Task: estimate the r2SCAN+rVV10 result for Ba2ZnBiAs (space group P21/m).
Answer: mean electron mass 0.38 m_e

Q: What does r2SCAN give for Mg3Co2Al7 (space group C2/c)?
A: The plasma frequency is 3.06 eV, the rms Fermi velocity is 4.10 ×10⁵ m/s, the resistivity times mean free path is 23.4 ×10⁻¹⁶ Ω m², the lowest plasma frequency is 2.57 eV, the highest plasma frequency is 3.54 eV and the resistivity times mean free path along best axis is 19.4 ×10⁻¹⁶ Ω m².

Task: estimate the r2SCAN result for Bi1 Nb5 (space group Cmmm, #65).
Answer: nearest neighbours (Nb–Nb) 2.85 Å and nearest neighbours (Nb–Bi) 2.92 Å

Task: estimate the r2SCAN result for La2 Mg1 Zn1 (space group P4/mmm, #123).
Answer: resistivity times mean free path along worst axis 21.2 ×10⁻¹⁶ Ω m²